Simulation summary

amorphous InGaZnO4 (cooled at 270 K/ps), In atom (bonded to 6 O; 3.41 Å from the defect) at an O vacancy (charge 0; the missing O was bonded to 1 In, 1 Ga and 2 Zn; nearest metals Zn at 1.7 Å, Zn at 1.7 Å, Ga at 1.7 Å, In at 2.4 Å and In at 3.4 Å) | HSE06 on r²SCAN geometries (remark: such values missed their lab check, which had only other elements; a learned potential made the glass; includes a lasting rearrangement of the glass) | nuclear quadrupole interaction constant C_Q(¹¹⁵In): -207 MHz